Computed values

intermetallic La4MgIn3 (I4/mmm, No. 139) was studied in r2SCAN, where its interband contribution to ε2 at 3 eV equals 11 and its interband contribution to ε2 at 5 eV equals 5.3. Within r²SCAN+rVV10, barium calcium telluride (BaCaTe2) (P63/mmc, No. 194) is found to have a modulus of rigidity (G) of 20.6 GPa, a Young's modulus E of 51.9 GPa, a Poisson's ratio of 0.26, a crystallographic density Dx of 4.84 g/cm3, a modulus of hydrostatic compression of 35.9 GPa and a universal anisotropy index (5G_V/GR + KV/KR − 6) of 0.21. Within r2SCAN, intermetallic Ac3Al4Sn2 (C2/m, No. 12) is found to have a spectral extent of optical hyperbolicity of 0.00 eV and a mean interband ε″ (800–2500 nm) of 25. CaBi4 (C2/c) was studied in r²SCAN+rVV10, where its mean net atomic charge of Ca from Bader analysis equals 1.38 e and its mean net atomic charge of Bi from Bader analysis equals -0.35 e. Ra2Fe(HP2O7)(P2O7) (P1) was studied in r²SCAN+U, where its mean-field ordering temperature equals 3.8 K, its TCW equals -3.8 K, its spin wave (SW) bandwidth WSW equals 0.39 meV, its spin-wave velocity along the fastest direction equals 0.29 km/s and its minimum spin-wave velocity equals 0.03 km/s. Within r²SCAN+rVV10, Rb2CdBr3Cl (Immm) is found to have an average electron effective mass of 0.46 mₑ. yttrium manganese ruthenium silicide (Y2Mn3RuSi4) (P-4m2, No. 115) was studied in r2SCAN, where its bulk elastic modulus equals 116 GPa. intermetallic Ba5SrAu5 (C2/m, No. 12) was studied in r2SCAN, where its ωp equals 2.66 eV, its root mean square (RMS) electron velocity on the Fermi surface equals 4.10 ×10⁵ m/s, its product of resistivity and mean free path equals 29.8 ×10⁻¹⁶ Ω m², its minimum plasma frequency equals 1.92 eV, its Drude plasma energy (maximum over directions) equals 3.28 eV and its resistivity scaling figure of merit ρλ for the best axis equals 19.6 ×10⁻¹⁶ Ω m².